Calculated properties

Crystal; Symmetry; System; Method; Remark; Result
surface reaction Ir(cyclo[CCHCHCHCH])(C₂H₄)₂_ads → Ir(C₂H₄)₂_ads + cyclo[CCHCHCHCH]_ads on Ir(100); -; -; rev-vdW-DF2; "this method missed its lab check; an adsorbate's ring lies on the surface, and has nearly left its metal"; ETS − EIS, with the adsorbed reactant as initial state 0.49 eV
germanium; -; carbon–vacancy pair (C_Ge–V_Ge), at the measured lattice, charge -2, spin 1, about Cs symmetry, nucleus: Ge with 4 Ge at 2.46 to 2.51 Å, 4.92 Å from the atom with the most spin, mean of 2 alike; PBEsol on HSE06 geometries; -; spin density integrated over the atom's Voronoi cell 0.023 electrons
amorphous mixed oxide of indium, gallium and zinc in the atomic proportions 2:1:2; -; "H atom (neighbours Ga at 1.59 Å (which has 3 O), Zn at 1.76 Å (3 O); nearest O at 2.61 and 2.67 Å) at an O vacancy with one H 3.3 Å away (charge 0; as H on metal; the missing O was bonded to 1 In, 1 Ga and 1 Zn; the metals nearest to the vacant site are In at 1.7 Å, Zn at 2.1 Å, In at 2.2 Å, Ga at 3.4 Å and In at 3.5 Å)"; r²SCAN; "a learned potential made the glass; this form is never the stable one in HSE06"; spin-up minus spin-down s-electron count in the atomic PAW sphere 0.001 electrons
interstitial F in amorphous Ga-Zn oxide (Ga:Zn = 5:1); -; at a site where it rests at charge -1 as a fluoride ion, with F bonded to Ga at 2.09 Å, Ga at 2.10 Å, Ga at 2.23 Å, Ga at 2.30 Å, Fermi level at the conduction band minimum, against ½F2; HISS; "a learned potential made the glass; not checked against measurements; one site in one model"; E^f (q = -1) -4.14 eV
h-boron nitride; #194; beryllium–carbon complex (Be_B–C_B), at the measured lattice, charge -1, spin 1/2, about Cs symmetry, nucleus: B with 3 N at 1.40 to 1.48 Å, 2.54 Å from the atom with the most spin; HSE06; in a test radical the isotropic part was over 25% off the all-electron value; "¹¹B Fermi contact term A_iso 3.09 MHz; ¹¹B anisotropic hyperfine constant b (A∥ = a + 2b) 2.25 MHz"
F-exchanged β-Si₃N₄(0001) (6.0 NH₂ and 6.0 NH per nm², 6.0 NH₂→F exchanges per nm²); -; one impact of a neutral 25 eV Ar atom, incidence along the surface normal, impact parameter 0.14 Å with respect to H at height 0.7 Å and 0.53 Å with respect to N at depth 0.2 Å, surface temperature 0 K, depth counted downward from the top host atom; r2SCAN molecular dynamics; "the total energy wasn't well conserved; one trajectory, not a mean"; "projectile kinetic energy at 43.9 fs 2.10 eV; projectile kinetic energy at 73.1 fs 0.78 eV; projectile kinetic energy at 114.6 fs 2.96 eV; projectile kinetic energy at 144.5 fs 3.99 eV; projectile kinetic energy at 158.2 fs 4.11 eV; projectile kinetic energy at 185.9 fs 4.12 eV"
Bi at the coincidence interface of Mo(001) with TiN(001); -; one solute atom per 0.79 nm², matched at 8:9 surface cells, rotated by 45°, TiN strained by -0.7% and -0.7%; RPBE; "not checked against measurements; an idealized interface, with no sites tried inside the TiN"; solute segregation energy to the lowest-energy site from a substitutional site in bulk Mo (negative if bound) -1.99 eV
otherwise H-covered Ge(001) with a (2×1) reconstruction; -; "reaction Ge2H6(g) → GeH3* + GeH3* (dissociative adsorption; GeH3 goes to the Ge atom and GeH3 to the Ga atom) at the two atoms of one dimer (bare Ge and bare Ga), cell cross-section 2.56 nm² parallel to the surface"; transition-state theory on r2SCAN+rVV10; this method missed its lab check on barriers; "log10 r (r in s⁻¹ per free site), from the gas phase at 1 Torr and 300 °C -0.3; log10 r (r in s⁻¹ per free site), from the gas phase at 1 Torr and 400 °C 0.1; log10 r (r in s⁻¹ per free site), from the gas phase at 1 Torr and 500 °C 0.4; log10(k/s⁻¹) from the adsorbed state at 300 °C 6.4; log10(k/s⁻¹) from the adsorbed state at 400 °C 7.4; log10(k/s⁻¹) from the adsorbed state at 500 °C 8.1"
aluminium nitride; -; germanium–silicon complex (Ge_Al–Si_Al), charge -1, spin 1/2, about Cs symmetry, nucleus: Al with 4 N at 1.83 to 1.95 Å, 3.24 Å from the atom with the most spin, mean of 2 alike; DD-PBE0 on HSE06 geometries; this charge is never the stable one; "aluminum-27 nuclear quadrupole coupling eQV_zz/h 3.62 MHz; spin density integrated over the atom's Voronoi cell 0.005 electrons"
beta-gallium sesquioxide; -; hafnium–magnesium complex (Hf_Ga–Mg_Ga), charge +1, spin 1/2, on the Ga site with 6 O at a mean 2.00 Å and the Ga site with 6 O at a mean 2.00 Å, about C1 symmetry, nucleus: O with 2 Ga at 1.92 to 2.09 Å and 1 Mg at 2.12 Å, with the most spin; r2SCAN on HSE06 geometries; in a test radical the isotropic part was over 25% off the all-electron value; "¹⁷O Fermi contact term -89.6 MHz; anisotropic ¹⁷O hyperfine coupling constant b (A∥ = a + 2b) -109 MHz"
fluorinated wurtzite ZnO(101̄0) with 11.9 F/nm²; -; reaction Zn* + 2 F* + 2 Hacnac(g) → Zn vacancy + Zn(acnac)2(g) + 2 HF(g) (acnac = 4-iminopent-2-en-2-olate) at a top Zn atom (originally bonded to 4 F and 1 O), simulation cell with a 1.34 nm² cross-section parallel to the surface; ωB97M-V//r2SCAN+rVV10; "r2SCAN+rVV10 missed its lab check on which materials etch; the surface is metastable, as it has a lower form"; energy of the overall reaction per atom removed 1.71 eV
ZnInGaO4; R3m; V on Ga's site, ordered model, charge +2, no free-carrier scattering, 1e20 defects/cm³; r2SCAN + T-matrix and Boltzmann transport; "this method missed its lab check on dopants that give free carriers; the defect's scattering is probably a little low; the real, disordered material conducts heat much less well"; κL ∥ c at room temperature 16.4 W m-1 K-1